DFT results

According to r2SCAN+rVV10 with HSE06 band edges, a P-3m1 Hf2N2S (0001)/R-3m Sb2Te3 (0001) junction has a VBO (Hf2N2S − Sb2Te3) of -0.663 eV and a CBO (Hf2N2S − Sb2Te3) of 0.875 eV. At the r2SCAN+rVV10 level, a P63/mmc Cr2AlC (0001)/Fm-3m Au (100) junction, lattice match 4 shows a work of interfacial separation of 3.81 J m⁻², a shortest distance across the interface of 2.62 Å and a contact potential difference of -0.484 eV. According to r2SCAN+rVV10, P6/mmm YSi2(10-10) on P213 FeSi(100) has a shortest distance across the interface of 2.13 Å and an interface dipole of -0.108 eV. According to r2SCAN+rVV10 with HSE06 band edges, a R-3m Cs2O (10-14)/Ibam SiSe2 (110) junction has a VBO (Cs2O − SiSe2) of 1.87 eV and a CBO (Cs2O − SiSe2) of 1.48 eV.